Simulation summary

NaTaO3/Na0.5Ag0.5NbO3 on SrTiO3(001) by a dielectric-dependent hybrid with spin–orbit coupling (remark: this method failed a lab check: barrier for electrons) -> ΔE_c (Na₀.₅Ag₀.₅NbO₃ relative to NaTaO₃) -0.937 eV
P63/mmc BN(0001) on Fm-3m K2S(111) by r2SCAN+rVV10 with HSE06 band edges -> ΔE_v (BN relative to K₂S) -2.69 eV, ΔE_c (BN relative to K₂S) -0.53 eV